With r²SCAN, we obtain for cubic ruthenium monosilicide [Pm-3m] (under a constant hydrostatic pressure of 4 GPa, in shear on (110) along [001], other stresses relaxed, stress and strain counted from the hydrostatic state) an interatomic distance of the most elongated Ru-Si neighbor pair at 0% applied shear strain of 2.511 angstrom, an interatomic distance of the most elongated Ru-Si neighbor pair at 1.4% applied shear strain of 2.528 angstrom, an interatomic distance of the most elongated Ru-Si neighbor pair at 3.5% applied shear strain of 2.554 angstrom, an interatomic distance of the most elongated Ru-Si neighbor pair at 7% applied shear strain of 2.603 angstrom and an interatomic distance of the most elongated Ru-Si neighbor pair at 10.5% applied shear strain of 2.660 angstrom.